Computed values

## Fe3CoPdNi (Amm2), (010) surface, 3.6 Å film
DFT-PBEsol results
average nearest-neighbour interatomic distance: 2.394 Å
slab thickness d between the centres of the outermost atoms: 2.683 Å
closest atom–atom distance: 2.325 Å

## Br3ClK4 (Im-3m), O-for-Br substitution, 1 in 12
PBE+D3(BJ) results
total spin moment ms of the cell: 1 μB
largest on-site spin moment: 0.974 μB

## La-Fe-Ni compound LaFeNi4 (P-6m2)
DFT-PBEsol results
lattice parameter along the a axis: 4.956 Å
cell parameter along the c axis: 3.916 Å

## scandium niobium silicide ScNbSi2 (Pmn21), (100) face, 7.4 Å film
rVV10 results
remark: doubtful: it includes the strain energy of another functional's geometry
γ_surf: 1.89 J/m²